According to r2SCAN+SOC, the (110) surface of CuPtSb (F-43m) (12.9 Å film) has a density of states within about 0.2 eV of the Fermi energy of 0.461 states/eV per atom.
At the DFT-PBEsol level, the (10-10) surface of Mg3Y3AuCu2 (P-62m) (12.8 Å film) shows a density of states within about 0.2 eV of the Fermi energy of 0.895 states/eV per atom.
At the DFT (LDA) level, the (0001) surface of Ta4Nb3 (R-3m) (6.6 Å film) shows a density of states within about 0.2 eV of the Fermi energy of 1.050 states/eV per atom.
At the DFT-HSE06 level, CoNbP (100) (Pnma, orthorhombic) (6.1 Å thick film) shows a density of states within about 0.2 eV of the Fermi energy of 0.310 states/eV per atom.
At the HSE03 level, AgHfSc (001) (Pnma, orthorhombic) (12.0 Å thick film) shows a density of states within about 0.2 eV of the Fermi energy of 1.166 states/eV per atom.
At the HSE12s level, the (110) surface of Nb3In (P4/mmm) (12.0 Å film) shows a density of states within about 0.2 eV of the Fermi energy of 0.698 states/eV per atom.
At the DFT-r2SCAN level, AuCuZn₂ (100) (Pmmn, orthorhombic) (6.6 Å thick film) (remark: doubtful) shows a density of states within about 0.2 eV of the Fermi energy of 0.353 states/eV per atom.
According to WC, GeNSr₂Zn (010) (P2₁/m, monoclinic) (9.4 Å thick film) has a density of states within about 0.2 eV of the Fermi energy of 0.713 states/eV per atom.
At the r2SCAN+SOC level, MoTa₅ (P3̄m1, trigonal) shows a density of states within about 0.2 eV of the Fermi energy of 1.076 states/eV per atom.
According to DFT (LDA), the (110) surface of Ti3CN2 (Cmcm) (8.0 Å film) has a density of states within about 0.2 eV of the Fermi energy of 0.295 states/eV per atom.
According to DFT-PBEsol, Cu₄Pt (I4/m, tetragonal) has a density of states within about 0.2 eV of the Fermi energy of 0.336 states/eV per atom, a Hill shear modulus of 57.33 GPa, a VRH Young's modulus of 156.3 GPa, an elastic constant C11 of 252.8 GPa, an elastic constant C12 of 149.2 GPa and an elastic constant C13 of 169.7 GPa.
At the r2SCAN+SOC level, IrPt₈ (001) (I4/mmm, tetragonal) (5.8 Å thick film) shows a density of states within about 0.2 eV of the Fermi energy of 1.427 states/eV per atom.
At the DFT-HSE06 level, a (110) film of PtAuGa2 (about 9 Å thick (on the ordered crystal's own axes), with Zn for the outermost Ga) (remark: doubtful) shows a density of states within about 0.2 eV of the Fermi energy of 0.213 states/eV per atom.
According to vdW-DF2, MoRh₄Zr₅ (110) (P4/mmm, tetragonal) (7.0 Å thick film) has a density of states within about 0.2 eV of the Fermi energy of 0.910 states/eV per atom.
According to DFT-r2SCAN, BiGa₂Sn₂ (P4/mbm, tetragonal) has a density of states within about 0.2 eV of the Fermi energy of 0.463 states/eV per atom.
According to DFT-r2SCAN, a slab model of the (001) surface of Cu₄NiPt₄ (≈7-Å-thick layer with the outermost Cu substituted by Ag, indices in the ordered crystal's lattice basis) has a density of states within about 0.2 eV of the Fermi energy of 0.922 states/eV per atom.
According to DFT-r2SCAN, CuHfPd (P4/mmm, tetragonal) has a density of states within about 0.2 eV of the Fermi energy of 0.407 states/eV per atom.
According to DFT-r2SCAN, Ba₄InZn₂ (101̄1) (R3̄m, rhombohedral) (9.8 Å thick film) has a density of states within about 0.2 eV of the Fermi energy of 0.804 states/eV per atom.
At the DFT-r2SCAN level, Al₃Co (0001) (P6₃/mmc, hexagonal) (11.2 Å thick film) shows a density of states within about 0.2 eV of the Fermi energy of 0.550 states/eV per atom.
At the HSEsol level, MnNi₂ (001) (I4₁/amd, tetragonal) (21.5 Å thick film) shows a density of states within about 0.2 eV of the Fermi energy of 0.252 states/eV per atom, a spin polarization ratio near the Fermi energy of -20.03 % and a maximum site-projected spin moment of 4.120 Bohr magnetons.
At the DFT-PBEsol level, Co₃Fe (101̄0) (P3̄m1, trigonal) (10.6 Å thick film) (remark: doubtful) shows a density of states within about 0.2 eV of the Fermi energy of 1.150 states/eV per atom, a spin polarization ratio near the Fermi energy of -31.84 % and a maximum site-projected spin moment of 2.646 Bohr magnetons.
According to DFT-HSE06, orthorhombic dichromium boride (010) (5.5 Å thick film) has a density of states within about 0.2 eV of the Fermi energy of 0.383 states/eV per atom.
At the r2SCAN+SOC level, GePd₅PtSi₂ (010) (Amm2, orthorhombic) (16.7 Å thick film) shows a density of states within about 0.2 eV of the Fermi energy of 0.208 states/eV per atom.
At the DFT-r2SCAN level, eta-AuSn₄ (100) (Ccce, orthorhombic) (9.8 Å thick film) (remark: doubtful: the k-mesh, or the interpolation on it, may be too coarse) shows a density of states within about 0.2 eV of the Fermi energy of 0.432 states/eV per atom.
At the r2SCAN+D3(BJ)-ATM level, Br₂Cl₄Rb₂V (I4/mmm, tetragonal) shows a density of states within about 0.2 eV of the Fermi energy of 0.509 states/eV per atom, a spin polarization ratio near the Fermi energy of 100 % and a maximum site-projected spin moment of 1.076 Bohr magnetons.
At the optB88-vdW level, the (110) surface of CaYPt2 (Fm-3m) (7.3 Å film) shows a density of states within about 0.2 eV of the Fermi energy of 0.503 states/eV per atom.
According to MVS, a slab model of the (001) surface of Fe₃Pt₂ (roughly 9 Å in thickness, corresponding to a {100} face of the cubic parent) has a density of states within about 0.2 eV of the Fermi energy of 0.784 states/eV per atom, a spin polarization ratio near the Fermi energy of -62.41 % and a maximum site-projected spin moment of 3.247 Bohr magnetons.
According to AM05, MoNi₈ (100) (I4/mmm, tetragonal) (14.9 Å thick film) (remark: doubtful: the cells may be in different spin or electronic states, so their differences needn't come from the stated change) has a density of states within about 0.2 eV of the Fermi energy of 1.551 states/eV per atom.
At the DFT (LDA) level, the (10-10) surface of Ag5Cu4 (P31m) (8.3 Å film) (remark: doubtful) shows a density of states within about 0.2 eV of the Fermi energy of 0.280 states/eV per atom.
According to AM05, Au₅Cu (110) (P4/mmm, tetragonal) (6.1 Å thick film) (remark: doubtful) has a density of states within about 0.2 eV of the Fermi energy of 0.340 states/eV per atom.
At the r2SCAN+D3(BJ)-ATM level, Mg2NbPd3 (P4/mmm) shows a density of states within about 0.2 eV of the Fermi energy of 0.374 states/eV per atom.
According to DFT-HSE06, Co₃GeMn₂ (101̄0) (P3̄m1, trigonal) (10.4 Å thick film) has a density of states within about 0.2 eV of the Fermi energy of 0.243 states/eV per atom, a spin polarization ratio near the Fermi energy of 11.36 % and a maximum site-projected spin moment of 4.052 Bohr magnetons.